Relaxed structures from a DFT study of interstitial H near the interface of amorphous La2O3 on amorphous SiO2

They can include metastable forms and reference structures, such as a clean host or a free molecule. Learned potentials proposed many of the starting structures, and made any amorphous part.

A periodic cell (HLa36O124Si35, charge -1), relaxed in r2SCAN:
196
Lattice="11 0 0 0 11 0 0 0 26.0342" pbc="T T T"
Si 1.346 3.897 0.074
La 4.903 10.442 0.083
O 5.678 8.086 0.266
O 0.931 8.204 0.335
La 1.331 0.867 0.479
O 7.4 10.829 0.566
O 9.962 0.432 0.806
La 8.709 2.99 0.777
O 2.717 3.348 0.828
O 0.103 3.297 0.921
La 10.316 6.452 0.911
O 3.014 10.452 1.093
La 2.808 7.042 1.389
O 6.084 3.28 1.525
O 8.787 4.978 2.181
O 5.386 10.559 2.44
La 7.257 8.989 2.485
O 0.91 6.11 2.58
O 9.52 8.278 2.556
O 8.601 2.046 2.843
La 6.473 5.333 2.781
O 1.284 0.911 2.911
O 4.113 5.735 2.905
La 10.058 0.043 3.296
La 2.744 3.82 3.336
La 6.348 1.549 3.434
O 2.754 8.299 3.39
La 3.139 10.633 3.5
O 4.032 2.128 4.047
O 6.419 7.483 4.02
La 9.639 3.915 4.228
La 0.209 7.568 4.228
O 7.928 10.259 4.36
O 6.968 4.069 4.537
O 1.01 3.666 4.871
O 0.325 9.83 4.911
O 10.121 1.654 5.032
La 4.053 7.15 4.959
O 3.632 4.901 5.574
O 9.987 5.819 5.613
O 6.372 1.47 5.741
La 1.249 1.494 5.809
O 2.995 10.701 6.011
O 1.842 7.34 6.06
La 7.496 8.523 6.09
La 5.404 3.517 6.245
La 8.494 1.012 6.501
La 1.499 5.114 6.778
O 5.331 8.182 6.828
La 1.334 9.397 7.09
O 8.795 3.112 7.58
O 7.428 10.287 7.622
O 10.673 0.206 7.739
O 1.56 2.786 7.708
La 4.921 10.515 7.73
La 8.854 5.619 7.816
O 8.981 7.95 7.827
O 6.336 4.945 8.06
O 5.106 1.998 8.306
O 10.971 5.254 8.599
O 2.898 9.709 8.653
O 2.978 5.421 8.806
La 4.889 6.849 9.076
La 10.633 2.793 9.192
La 9.376 9.84 9.226
La 7.079 2.956 9.318
La 3.24 2.955 9.382
O 5.354 9.151 9.757
O 8.919 1.347 10.045
O 8.64 4.511 10.158
La 1.254 6.105 10.45
O 0.261 8.706 10.543
O 1.257 3.717 10.641
O 2.579 1.226 10.836
La 2.773 9.837 10.9
O 6.23 6.602 11.118
O 3.292 7.306 11.084
O 4.227 3.79 11.515
O 8.566 9.816 11.466
O 6.569 2.386 11.611
La 6.41 8.875 11.717
La 8.13 5.362 12.17
La 8.582 1.148 12.286
Si 5.426 3.172 12.441
O 4.796 10.543 12.402
O 10.663 6.303 12.508
La 1.972 2.688 12.557
La 10.362 8.735 12.732
La 4.288 6.113 12.807
H 0.165 4.045 12.936
O 0.044 1.397 12.991
O 1.603 9.731 13.102
O 6.031 4.452 13.212
O 2.079 5.172 13.165
O 8.794 3.354 13.342
O 4.644 2.077 13.414
O 8.221 7.618 13.412
Si 4.758 0.462 13.703
Si 0.489 5.412 13.661
O 5.706 7.735 13.925
O 9.524 10.727 14.122
Si 10.655 0.821 14.471
O 3.412 0.172 14.558
O 6.155 0.248 14.558
Si 7.155 7.723 14.634
Si 2.098 10.204 14.551
O 0.941 6.821 14.719
Si 9.434 3.555 14.81
O 10.484 4.806 14.9
O 0.935 0.136 15.242
O 10.094 2.134 15.309
O 3.502 6.338 15.388
O 2.49 8.871 15.395
O 7.381 9.087 15.509
Si 2.143 7.309 15.647
O 7.413 6.5 15.68
O 8.173 3.944 15.796
Si 6.725 10.499 15.892
O 5.586 4.726 16.193
Si 7.187 5.075 16.383
Si 4.18 5.406 16.574
O 7.805 0.436 16.661
O 3.054 4.292 16.939
O 5.467 10.278 16.896
O 2.007 7.256 17.287
O 0.914 2.901 17.754
O 4.417 6.394 17.838
Si 8.243 1.151 18.033
O 7.519 5.154 17.99
O 9.848 1.344 18.145
O 7.503 2.574 18.243
Si 2.34 3.53 18.168
Si 3.248 7.419 18.329
O 3.842 8.906 18.426
Si 5.131 9.866 18.414
O 3.358 2.351 18.598
Si 10.701 2.568 18.776
O 9.7 3.839 18.94
Si 8.076 3.943 18.904
O 6.441 9.125 19.076
O 4.77 0.201 19.268
O 7.807 0.301 19.325
O 1.963 4.521 19.405
Si 3.717 1.304 19.772
O 2.795 6.965 19.796
Si 7.546 9.882 20.001
O 0.32 2.192 20.238
O 8.995 9.178 20.241
O 2.379 0.545 20.276
O 7.554 4.079 20.429
Si 2.501 5.557 20.52
O 4.356 2.194 20.975
Si 1.05 1.014 21.09
O 3.857 4.873 21.081
O 0.301 8.213 21.208
O 10.989 10.806 21.152
Si 10.213 9.405 21.315
O 6.802 10.131 21.409
O 1.481 5.944 21.733
Si 4.355 3.552 21.854
Si 7.407 3.814 22.006
Si 1.319 7.494 22.25
O 2.845 8.104 22.238
O 5.833 3.835 22.412
O 1.58 1.532 22.532
O 7.994 2.363 22.471
O 8.108 5.001 22.826
O 9.514 9.41 22.761
Si 6.28 10.097 22.902
O 4.726 9.701 23.097
O 3.422 3.353 23.163
Si 3.853 8.374 23.456
O 6.361 0.56 23.585
Si 2.415 2.191 23.765
O 4.9 7.2 23.806
O 0.805 7.775 23.755
O 7.143 9.038 23.766
Si 7.555 1.649 23.874
O 8.96 7.128 24.014
Si 8.726 8.704 23.955
Si 8.29 5.668 24.287
O 8.797 0.837 24.545
O 1.323 2.973 24.695
O 0.952 10.346 24.738
O 3.356 1.341 24.768
O 3.026 8.666 24.831
O 6.999 2.713 24.918
Si 1.321 8.831 24.95
O 6.848 5.945 25.017
O 9.212 4.891 25.307
Si 5.499 6.822 25.298
O 9.175 9.303 25.384
La 4.857 3.489 25.699
O 1.358 5.471 25.915
Si 8.835 10.835 25.873
O 4.502 5.766 25.991

A periodic cell (HLa36O124Si35, charge -1), relaxed in r2SCAN:
196
Lattice="11 0 0 0 11 0 0 0 26.0342" pbc="T T T"
Si 1.34 3.883 0.067
La 4.867 10.431 0.089
O 5.693 8.075 0.255
O 0.927 8.182 0.332
La 1.302 0.855 0.478
O 7.375 10.823 0.561
O 9.939 0.421 0.811
La 8.682 2.976 0.776
O 2.704 3.339 0.835
O 0.088 3.281 0.896
La 10.298 6.429 0.901
O 2.976 10.435 1.097
La 2.791 7.004 1.391
O 6.101 3.253 1.526
O 8.759 4.963 2.18
O 5.353 10.537 2.435
O 9.488 8.25 2.541
La 7.225 8.959 2.462
O 0.886 6.078 2.575
O 8.583 2.032 2.84
La 6.447 5.298 2.801
O 1.257 0.925 2.908
O 4.082 5.687 2.91
La 10.025 0.036 3.3
La 2.688 3.776 3.348
La 6.334 1.502 3.449
O 2.73 8.273 3.383
La 3.087 10.62 3.505
O 4.042 2.133 4.029
O 6.38 7.462 4.014
La 9.599 3.885 4.234
La 0.17 7.545 4.208
O 7.878 10.259 4.327
O 6.955 4.027 4.557
O 0.958 3.619 4.896
O 0.316 9.81 4.879
La 4.003 7.113 4.953
O 10.055 1.625 5.05
O 3.562 4.867 5.583
O 9.98 5.795 5.607
O 6.285 1.403 5.777
La 1.165 1.473 5.882
O 1.799 7.316 6.048
O 2.945 10.72 5.989
La 7.409 8.547 6.076
La 5.338 3.487 6.232
La 8.439 1.022 6.541
La 1.413 5.101 6.778
O 5.242 8.192 6.82
La 1.278 9.367 7.068
O 8.712 3.133 7.561
O 7.34 10.287 7.629
O 10.608 0.144 7.684
La 4.846 10.569 7.668
O 1.449 2.792 7.774
La 8.772 5.613 7.775
O 8.884 7.942 7.782
O 6.241 4.959 8.047
O 4.989 2.031 8.3
O 10.891 5.285 8.604
O 2.814 9.788 8.616
O 2.882 5.443 8.81
La 4.801 6.853 9.037
La 9.316 9.818 9.201
La 10.528 2.862 9.281
La 6.994 2.952 9.311
La 3.15 3.004 9.414
O 5.209 9.193 9.778
O 8.801 1.365 9.99
O 8.574 4.539 10.112
La 1.149 6.157 10.442
O 0.102 8.617 10.485
O 1.127 3.757 10.73
O 2.629 1.253 10.878
La 2.873 9.875 10.858
O 6.132 6.618 11.085
O 3.221 7.298 11.052
O 8.494 9.833 11.428
O 4.157 3.864 11.541
O 6.505 2.466 11.607
La 6.373 8.904 11.68
La 8.029 5.42 12.105
La 8.545 1.163 12.299
Si 5.365 3.231 12.445
O 4.86 10.612 12.399
La 1.941 2.619 12.611
O 10.649 6.315 12.642
O 10.957 1.393 12.695
La 10.306 8.86 12.716
La 4.233 6.149 12.76
O 1.724 9.534 12.99
O 8.845 3.481 13.168
O 5.979 4.508 13.222
O 1.943 5.124 13.165
O 4.582 2.133 13.417
O 8.189 7.63 13.383
Si 4.718 0.519 13.701
Si 0.564 5.662 13.812
O 5.669 7.747 13.879
O 9.607 10.798 13.929
Si 10.833 0.914 14.337
O 3.321 0.18 14.458
Si 2.113 10.069 14.455
O 6.08 0.365 14.618
O 10.761 4.511 14.646
Si 7.115 7.772 14.594
H 1.056 1.885 14.668
Si 9.446 3.527 14.659
O 0.962 6.843 14.921
O 9.807 2.03 15.138
O 0.785 10.703 15.11
O 2.696 8.802 15.315
O 3.546 6.27 15.414
O 7.348 9.174 15.395
O 8.299 4.148 15.654
O 7.365 6.619 15.719
Si 2.276 7.315 15.726
Si 6.683 10.543 15.886
O 5.677 4.707 16.216
Si 7.258 5.153 16.359
Si 4.263 5.364 16.602
O 7.781 0.412 16.697
O 5.437 10.252 16.885
O 3.14 4.259 16.977
O 2.112 7.301 17.344
O 0.977 2.863 17.734
O 4.499 6.375 17.852
Si 8.281 1.164 18.021
O 7.643 5.184 17.954
O 9.891 1.333 18.104
O 7.574 2.613 18.167
Si 2.384 3.507 18.185
Si 3.353 7.398 18.395
Si 5.192 9.871 18.425
O 3.935 8.88 18.526
O 3.402 2.352 18.663
Si 10.759 2.536 18.753
O 9.778 3.824 18.925
Si 8.158 3.955 18.873
O 6.544 9.171 19.031
O 4.835 0.205 19.274
O 7.858 0.378 19.365
O 1.955 4.522 19.388
Si 3.766 1.277 19.807
O 2.875 6.918 19.838
Si 7.604 9.934 19.999
O 0.375 2.15 20.214
O 9.045 9.219 20.231
O 2.431 0.5 20.288
O 7.623 4.07 20.396
Si 2.507 5.515 20.534
O 4.404 2.133 21.033
Si 1.103 0.991 21.092
O 3.839 4.793 21.089
O 0.314 8.191 21.206
O 0.041 10.791 21.192
Si 10.246 9.4 21.327
O 6.822 10.125 21.394
O 1.486 5.922 21.736
Si 4.395 3.511 21.878
Si 7.454 3.812 21.976
O 2.846 8.093 22.238
Si 1.327 7.473 22.254
O 5.879 3.855 22.366
O 1.636 1.538 22.521
O 8.015 2.357 22.459
O 8.151 4.999 22.801
O 9.527 9.391 22.762
Si 6.287 10.091 22.886
O 4.734 9.689 23.073
O 3.499 3.317 23.213
Si 3.856 8.37 23.451
O 6.364 0.557 23.56
O 7.147 9.028 23.747
Si 2.449 2.171 23.782
O 4.892 7.19 23.806
O 0.812 7.755 23.756
Si 7.552 1.648 23.86
O 8.965 7.12 24.027
Si 8.727 8.695 23.954
Si 8.294 5.655 24.274
O 8.786 0.834 24.547
O 1.344 2.963 24.684
O 0.938 10.33 24.734
O 3.359 1.302 24.795
O 3.028 8.671 24.825
O 6.985 2.714 24.896
O 6.841 5.924 24.981
Si 1.319 8.818 24.951
O 9.203 4.874 25.301
Si 5.503 6.809 25.292
O 9.16 9.3 25.384
La 4.855 3.474 25.725
O 1.351 5.457 25.904
Si 8.812 10.829 25.874
O 4.513 5.756 26.002

A periodic cell (HLa36O124Si35, charge +1), relaxed in HSE06:
196
Lattice="11 0 0 0 11 0 0 0 26.0342" pbc="T T T"
Si 1.312 3.974 0.105
La 4.899 10.518 0.107
O 5.611 8.193 0.289
O 0.887 8.268 0.292
La 1.314 0.927 0.438
O 7.375 10.866 0.611
O 9.924 0.533 0.844
La 8.687 3.101 0.831
O 0.051 3.338 0.892
O 2.669 3.452 0.898
La 10.285 6.558 0.948
O 2.991 10.469 1.11
La 2.768 7.232 1.349
O 5.917 3.464 1.58
O 8.731 5.043 2.269
O 5.352 10.746 2.495
O 0.891 6.265 2.629
O 9.55 8.393 2.568
La 7.284 9.2 2.608
La 6.348 5.54 2.741
O 1.217 0.997 2.844
O 8.405 2.089 2.908
O 4.043 5.969 2.941
La 10.07 0.234 3.262
La 2.608 4.203 3.33
La 6.155 1.839 3.362
O 2.582 8.413 3.383
La 3.056 10.659 3.471
O 6.353 7.654 4.017
La 0.246 7.792 4.194
O 3.562 2.373 4.391
La 9.371 4.149 4.358
O 6.698 4.182 4.464
O 8.14 10.151 4.553
O 0.851 4.035 4.896
O 0.582 10.131 4.91
O 10.133 1.863 4.968
La 4.018 7.451 5.037
La 1.316 1.83 5.487
O 6.316 1.587 5.633
O 3.613 5.198 5.634
O 9.321 6.176 5.629
O 3.471 10.045 5.869
La 7.644 8.274 6.079
La 5.238 3.602 6.24
O 1.664 7.518 6.19
La 8.409 1.006 6.272
La 1.609 5.245 6.892
O 5.487 7.998 6.95
La 1.468 9.698 7.013
O 8.765 3.095 7.531
O 1.635 2.753 7.573
O 7.481 10.298 7.55
La 5.043 10.412 7.617
O 10.606 0.295 7.774
La 8.831 5.617 7.977
O 6.336 4.902 8.071
O 8.89 7.908 8.133
O 5.123 1.961 8.251
O 0.005 5.157 8.662
O 2.901 10.681 8.673
O 2.99 5.456 8.8
La 10.616 2.629 8.944
La 4.965 6.654 9.04
La 9.21 9.997 9.102
La 7.045 2.908 9.248
La 3.122 2.192 9.342
H 10.87 7.948 9.665
O 5.104 9.07 9.773
O 8.894 1.345 10.023
O 8.523 4.513 10.195
O 0.281 8.558 10.292
La 1.444 5.645 10.511
O 1.245 3.319 10.63
La 2.969 9.696 10.829
O 2.708 0.937 11.208
O 6.21 6.558 11.152
O 3.266 7.145 11.172
O 4.137 3.629 11.396
O 8.577 9.779 11.412
O 6.516 2.256 11.523
La 6.436 8.795 11.665
La 8.566 1.152 12.222
La 8.059 5.309 12.168
Si 5.358 3.059 12.308
O 4.895 10.409 12.421
La 2.031 2.476 12.634
O 10.649 6.241 12.618
La 10.25 8.727 12.702
La 4.329 6.042 12.815
O 0.001 1.413 13.023
O 1.518 9.594 13.014
O 5.978 4.341 13.071
O 1.909 4.986 13.094
O 4.619 1.998 13.345
O 8.811 3.31 13.283
O 8.229 7.647 13.399
Si 4.747 0.395 13.668
Si 0.564 5.578 13.784
O 5.733 7.677 13.872
O 9.517 10.626 14.016
O 3.316 0.137 14.393
Si 10.606 0.73 14.448
Si 2.048 10.117 14.437
O 6.08 0.269 14.613
O 10.761 4.441 14.634
Si 7.156 7.749 14.627
Si 9.466 3.442 14.742
O 0.977 6.765 14.864
O 0.887 0.013 15.174
O 9.969 1.992 15.303
O 2.542 8.823 15.291
O 3.54 6.289 15.391
O 7.337 9.124 15.474
O 8.323 4.074 15.726
O 7.465 6.549 15.675
Si 2.246 7.303 15.705
Si 6.696 10.527 15.926
O 5.679 4.754 16.186
Si 7.278 5.122 16.386
Si 4.26 5.392 16.605
O 7.798 0.457 16.668
O 5.469 10.288 16.946
O 3.145 4.282 16.979
O 2.093 7.3 17.314
O 0.958 2.91 17.739
O 4.488 6.423 17.828
Si 8.266 1.187 18.031
O 7.617 5.186 17.978
O 9.873 1.366 18.138
O 7.56 2.632 18.221
Si 2.37 3.542 18.196
Si 3.33 7.435 18.372
O 3.888 8.924 18.478
Si 5.16 9.899 18.474
O 3.37 2.374 18.668
Si 10.746 2.576 18.771
O 9.764 3.859 18.935
Si 8.147 3.977 18.921
O 6.471 9.17 19.128
O 4.788 0.231 19.309
O 7.81 0.362 19.325
O 1.95 4.569 19.384
Si 3.74 1.324 19.834
O 2.857 6.967 19.813
Si 7.568 9.956 20.035
O 0.367 2.208 20.227
O 9.015 9.26 20.257
O 2.413 0.565 20.351
O 7.641 4.129 20.448
Si 2.492 5.573 20.525
O 4.396 2.207 21.028
Si 1.074 1.056 21.128
O 3.825 4.861 21.082
O 0.31 8.273 21.188
O 0.007 10.863 21.215
Si 10.228 9.462 21.335
O 6.828 10.235 21.436
O 1.478 6 21.723
Si 4.383 3.583 21.868
Si 7.436 3.909 22.028
Si 1.326 7.553 22.226
O 2.846 8.17 22.224
O 5.854 3.937 22.383
O 1.587 1.625 22.559
O 7.987 2.47 22.555
O 9.519 9.441 22.773
O 8.101 5.101 22.872
Si 6.279 10.187 22.918
O 4.725 9.78 23.097
O 3.485 3.392 23.205
Si 3.84 8.46 23.444
O 6.343 0.643 23.62
O 0.803 7.841 23.725
Si 2.423 2.273 23.788
O 4.874 7.287 23.823
O 7.138 9.131 23.786
Si 7.509 1.75 23.937
Si 8.716 8.79 23.981
O 8.935 7.216 24.103
Si 8.246 5.765 24.338
O 8.755 0.956 24.616
O 1.353 3.092 24.708
O 0.926 10.419 24.735
O 3.324 1.421 24.827
O 2.996 8.754 24.81
Si 1.292 8.902 24.912
O 6.927 2.779 25.008
O 6.797 6.04 25.053
Si 5.455 6.929 25.318
O 9.134 4.991 25.393
O 9.172 9.416 25.393
La 4.777 3.617 25.694
Si 8.802 10.922 25.907
O 1.306 5.554 26.005
O 4.456 5.885 26.03

A periodic cell (HLa36O124Si35, net moment 1 μB), relaxed in HSE06:
196
Lattice="11 0 0 0 11 0 0 0 26.0342" pbc="T T T"
Si 1.294 3.979 0.09
La 4.898 10.507 0.129
O 5.567 8.174 0.255
O 0.881 8.269 0.283
La 1.298 0.939 0.434
O 7.367 10.844 0.593
O 9.913 0.523 0.838
La 8.661 3.102 0.849
O 0.029 3.341 0.865
O 2.647 3.46 0.891
La 10.267 6.552 0.955
O 2.981 10.504 1.1
La 2.762 7.193 1.321
O 5.927 3.458 1.574
O 8.726 5.029 2.278
O 9.517 8.347 2.507
O 5.345 10.745 2.49
O 0.897 6.25 2.601
La 7.296 9.196 2.633
O 1.196 1.016 2.813
La 6.352 5.538 2.763
O 8.389 2.072 2.902
O 4.039 5.945 2.909
La 10.059 0.26 3.267
O 2.582 8.416 3.322
La 6.129 1.835 3.391
La 2.601 4.192 3.355
La 3.032 10.666 3.467
O 6.344 7.641 4.005
La 0.29 7.834 4.151
O 3.55 2.323 4.353
La 9.359 4.151 4.396
O 6.7 4.174 4.47
O 8.166 10.128 4.552
O 0.849 4.041 4.919
O 0.619 10.143 4.864
O 10.123 1.867 4.976
La 4.001 7.457 5.025
La 1.309 1.806 5.499
O 6.323 1.585 5.637
O 3.628 5.17 5.623
O 9.244 6.146 5.664
O 3.5 9.979 5.842
O 1.682 7.47 6.031
La 7.612 8.233 6.116
La 8.413 0.964 6.302
La 5.272 3.621 6.285
La 1.63 5.251 6.902
O 5.454 7.954 6.953
La 1.507 9.666 7.035
O 8.746 3.051 7.549
O 1.623 2.716 7.554
O 7.463 10.274 7.556
La 5.033 10.404 7.63
O 10.577 0.224 7.742
La 8.831 5.592 8.015
O 6.342 4.888 8.082
O 5.154 1.965 8.249
O 8.736 7.862 8.18
O 0.001 5.031 8.623
O 2.902 10.767 8.624
O 3.068 5.143 8.83
La 10.629 2.578 8.931
La 4.906 6.64 9.051
La 9.222 9.924 9.136
La 3.15 2.295 9.32
La 7.057 2.885 9.272
H 0.599 8.363 9.797
O 5.077 9.08 9.776
O 8.896 1.315 10.029
O 8.521 4.501 10.223
La 1.456 5.603 10.458
O 0.258 8.955 10.503
O 1.225 3.296 10.641
La 2.914 9.736 10.786
O 3.266 7.07 11.139
O 2.757 0.978 11.183
O 6.192 6.549 11.155
O 4.151 3.655 11.46
O 8.536 9.796 11.453
O 6.521 2.254 11.554
La 6.406 8.8 11.655
La 8.579 1.147 12.225
La 8.061 5.324 12.175
Si 5.377 3.065 12.35
O 4.886 10.41 12.446
La 2.048 2.47 12.624
O 10.669 6.27 12.601
La 10.268 8.768 12.736
La 4.326 6.024 12.798
O 0.013 1.422 13.043
O 6.006 4.343 13.112
O 1.91 4.979 13.104
O 1.557 9.62 13.069
O 8.82 3.318 13.294
O 4.633 2.003 13.381
O 8.233 7.639 13.409
Si 4.761 0.398 13.688
Si 0.57 5.6 13.77
O 5.728 7.677 13.879
O 9.53 10.654 14.067
O 3.354 0.147 14.46
Si 10.625 0.758 14.475
Si 2.074 10.143 14.487
O 6.113 0.276 14.613
O 10.745 4.494 14.643
Si 7.154 7.746 14.622
Si 9.474 3.466 14.747
O 0.99 6.793 14.85
O 0.91 0.054 15.211
O 9.999 2.03 15.327
O 3.543 6.303 15.398
O 2.544 8.849 15.36
O 7.343 9.116 15.484
O 8.323 4.077 15.738
O 7.455 6.553 15.686
Si 2.248 7.316 15.712
Si 6.715 10.526 15.921
O 5.675 4.749 16.193
Si 7.273 5.124 16.386
Si 4.259 5.398 16.601
O 7.82 0.448 16.671
O 5.482 10.303 16.942
O 3.142 4.287 16.976
O 2.086 7.278 17.324
O 0.955 2.918 17.744
O 4.49 6.42 17.833
Si 8.271 1.186 18.031
O 7.609 5.188 17.983
O 9.877 1.364 18.153
O 7.563 2.63 18.212
Si 2.37 3.55 18.192
Si 3.331 7.433 18.368
O 3.887 8.924 18.458
Si 5.158 9.902 18.461
O 3.367 2.377 18.66
Si 10.745 2.582 18.774
O 9.761 3.864 18.933
Si 8.143 3.976 18.915
O 6.465 9.17 19.122
O 4.779 0.229 19.303
O 7.8 0.367 19.324
O 1.955 4.576 19.383
Si 3.734 1.326 19.825
O 2.868 6.975 19.817
Si 7.56 9.958 20.028
O 0.365 2.217 20.231
O 9.01 9.262 20.238
O 2.405 0.567 20.337
O 7.635 4.116 20.442
Si 2.498 5.581 20.524
O 4.39 2.21 21.017
Si 1.07 1.056 21.123
O 3.832 4.867 21.077
O 0.294 8.269 21.173
O 0.002 10.862 21.198
Si 10.218 9.463 21.321
O 6.825 10.232 21.43
O 1.478 6.006 21.717
Si 4.379 3.583 21.863
Si 7.434 3.897 22.023
Si 1.313 7.561 22.218
O 2.824 8.195 22.204
O 5.853 3.928 22.375
O 7.985 2.459 22.548
O 1.586 1.617 22.552
O 9.502 9.446 22.754
O 8.106 5.091 22.857
Si 6.27 10.186 22.911
O 4.714 9.787 23.07
O 3.471 3.397 23.189
Si 3.823 8.474 23.425
O 6.336 0.641 23.609
O 0.789 7.848 23.713
Si 2.419 2.275 23.782
O 4.851 7.29 23.781
O 7.127 9.126 23.774
Si 7.506 1.743 23.934
Si 8.707 8.786 23.965
O 8.93 7.212 24.066
Si 8.236 5.766 24.322
O 8.75 0.942 24.604
O 1.342 3.091 24.693
O 0.912 10.423 24.72
O 3.325 1.429 24.816
O 2.983 8.762 24.791
Si 1.28 8.908 24.906
O 6.922 2.774 24.998
O 6.779 6.052 25.006
Si 5.427 6.918 25.277
O 9.107 4.997 25.39
O 9.172 9.408 25.373
La 4.764 3.593 25.713
Si 8.796 10.91 25.899
O 1.288 5.555 25.966
O 4.429 5.86 25.964

A periodic cell (HLa36O124Si35, net moment 1 μB), relaxed in HSE06:
196
Lattice="11 0 0 0 11 0 0 0 26.0342" pbc="T T T"
La 4.883 10.493 0.049
Si 1.311 3.925 0.118
O 0.92 8.237 0.308
O 5.638 8.151 0.268
La 1.288 0.879 0.464
O 7.366 10.836 0.563
O 9.918 0.47 0.843
La 8.689 3.047 0.844
O 0.075 3.262 0.923
O 2.689 3.398 0.871
La 10.289 6.547 0.987
O 2.996 10.463 1.056
La 2.758 7.13 1.409
O 6.004 3.386 1.604
O 8.78 5.03 2.254
O 5.363 10.682 2.422
La 7.223 9.106 2.506
O 0.861 6.242 2.64
O 9.497 8.415 2.648
La 6.459 5.421 2.837
O 1.211 0.839 2.886
O 8.507 2.072 2.897
O 4.112 5.873 2.923
La 10.023 0.08 3.303
La 2.774 3.99 3.317
O 2.664 8.372 3.418
La 3.143 10.663 3.416
La 6.249 1.676 3.454
O 6.381 7.577 4.02
O 3.846 2.193 4.087
La 9.66 4.015 4.266
La 0.206 7.675 4.343
O 7.863 10.347 4.391
O 6.871 4.088 4.553
O 1.035 3.786 4.81
O 10.171 1.766 5.001
La 3.989 7.292 4.993
O 0.243 9.919 5.075
La 1.343 1.612 5.584
O 3.635 5.046 5.595
O 10.01 5.845 5.681
O 6.191 1.47 5.79
O 3.093 10.643 5.877
La 7.403 8.56 6.062
O 1.804 7.494 6.215
La 8.428 1.087 6.336
La 5.364 3.655 6.295
La 1.524 5.156 6.806
O 5.258 8.273 6.816
La 1.374 9.652 7.154
La 4.927 10.765 7.434
O 8.691 3.123 7.535
O 1.565 2.732 7.579
O 7.401 10.412 7.586
O 8.855 8.009 7.735
O 10.507 0.352 7.762
La 8.898 5.704 7.92
O 6.358 5.065 8.03
O 5.085 2.142 8.276
O 10.995 5.085 8.611
O 2.948 10.871 8.679
O 2.949 5.346 8.787
La 10.568 2.644 8.965
La 4.841 6.732 9.053
La 9.191 9.949 9.076
La 7.041 3.014 9.287
La 3.084 2.357 9.374
O 0.689 9.078 9.613
H 0.223 8.251 9.832
O 5.069 9.056 9.806
O 8.831 1.38 10.01
O 8.556 4.54 10.157
La 1.366 5.652 10.467
O 1.179 3.353 10.671
La 2.96 9.808 10.758
O 6.118 6.568 11.127
O 3.183 7.14 11.08
O 2.729 1.044 11.236
O 8.568 9.874 11.43
O 6.501 2.35 11.549
O 4.116 3.721 11.466
La 6.422 8.827 11.624
La 8.088 5.398 12.107
La 8.539 1.194 12.205
Si 5.352 3.143 12.359
O 4.952 10.496 12.406
La 2.004 2.518 12.674
O 10.612 6.271 12.727
La 4.285 6.079 12.757
La 10.145 8.736 12.778
O 10.972 1.418 13.025
O 1.46 9.581 12.991
O 5.979 4.424 13.113
O 1.899 5.025 13.122
O 8.837 3.392 13.266
O 4.615 2.066 13.385
O 8.166 7.673 13.443
Si 4.731 0.452 13.658
Si 0.565 5.599 13.843
O 5.662 7.725 13.859
O 9.452 10.66 14.051
O 3.268 0.165 14.319
Si 10.566 0.748 14.449
Si 2.012 10.127 14.393
Si 7.066 7.773 14.64
O 6.018 0.323 14.666
Si 9.464 3.482 14.736
O 10.795 4.437 14.694
O 0.98 6.774 14.934
O 0.854 0.015 15.156
O 9.933 2.017 15.301
O 2.545 8.853 15.265
O 3.551 6.315 15.419
O 7.26 9.144 15.493
O 8.316 4.117 15.72
O 7.366 6.581 15.704
Si 2.264 7.341 15.72
Si 6.639 10.552 15.947
O 5.661 4.727 16.229
Si 7.254 5.136 16.392
Si 4.251 5.398 16.621
O 7.763 0.449 16.699
O 3.123 4.297 16.995
O 5.417 10.31 16.977
O 2.114 7.366 17.33
O 0.966 2.888 17.757
O 4.483 6.418 17.857
Si 8.259 1.191 18.041
O 7.62 5.195 17.984
O 9.868 1.365 18.128
O 7.557 2.638 18.221
Si 2.377 3.526 18.207
Si 3.336 7.438 18.402
Si 5.169 9.904 18.508
O 3.914 8.913 18.568
O 3.394 2.36 18.655
Si 10.742 2.566 18.776
O 9.767 3.855 18.934
Si 8.149 3.982 18.919
O 6.51 9.183 19.108
O 4.809 0.229 19.361
O 7.831 0.383 19.358
O 1.96 4.521 19.422
Si 3.745 1.326 19.843
O 2.824 6.941 19.821
Si 7.599 9.958 20.032
O 0.342 2.186 20.238
O 9.046 9.26 20.243
O 2.408 0.568 20.337
O 7.646 4.118 20.45
Si 2.489 5.549 20.547
O 4.377 2.218 21.04
Si 1.077 1.048 21.135
O 3.836 4.872 21.113
O 0.319 8.246 21.198
O 0.029 10.839 21.238
Si 10.244 9.441 21.342
O 6.853 10.197 21.434
O 1.466 5.966 21.739
Si 4.382 3.584 21.896
Si 7.445 3.873 22.029
Si 1.327 7.522 22.241
O 2.851 8.127 22.221
O 5.865 3.916 22.387
O 7.987 2.421 22.53
O 1.604 1.619 22.556
O 9.517 9.405 22.769
O 8.13 5.044 22.883
Si 6.29 10.149 22.909
O 4.735 9.741 23.066
O 3.486 3.39 23.23
Si 3.853 8.422 23.434
O 6.348 0.605 23.608
O 0.814 7.81 23.739
Si 2.432 2.255 23.803
O 4.89 7.253 23.809
O 7.142 9.093 23.78
Si 7.526 1.704 23.922
Si 8.718 8.744 23.976
O 8.934 7.171 24.081
Si 8.26 5.717 24.348
O 8.773 0.898 24.584
O 1.337 3.05 24.714
O 0.929 10.382 24.736
O 3.338 1.389 24.817
O 3.017 8.734 24.797
Si 1.316 8.871 24.928
O 6.953 2.739 24.988
O 6.798 5.984 25.04
Si 5.459 6.883 25.31
O 9.154 4.964 25.408
O 9.173 9.361 25.393
La 4.825 3.574 25.752
Si 8.805 10.877 25.891
O 1.288 5.503 26.026
O 4.442 5.842 25.997
